LAK on r²SCAN geometries gives BAs (F-43m) with Ge on 3.12% of the As sites (1.1×10²¹ cm⁻³) (periodic array of neutral dopants, at the undoped r2SCAN lattice, no spin-orbit coupling) (remark: not checked against measurements) a free holes per dopant of 1.
TASK on r²SCAN geometries gives BAs (F-43m) at 3.12% Zn occupancy of the B site (1.1×10²¹ Zn atoms per cm³) (neutral dopants arranged periodically, fixed undoped r2SCAN cell, without spin-orbit interaction) (remark: not checked against measurements) a free holes per dopant of 1.
r²SCAN gives 3C-SiC (F-43m) containing 3.0×10²¹ cm⁻³ of substitutional Be_Si (6.25% of the Si sublattice) (periodic dopant array, charge state q = 0, cell fixed to the undoped r2SCAN lattice, local symmetry -43m, no SOC) (remark: not checked against measurements; another form is close in energy, and other methods may prefer it; one dopant per cell can't show mixed charge states) a free holes per dopant of 2.
HSE06 on r²SCAN geometries gives CdTe (F-43m) with Sb on 3.12% of the Te sites (4.5×10²⁰ cm⁻³) (periodic array of neutral dopants, at the undoped r2SCAN+rVV10 lattice, no spin-orbit coupling) (remark: not checked against measurements) a free holes per dopant of 1 and a calculated undoped band-gap energy E$_{g0}$ of 1.543 eV.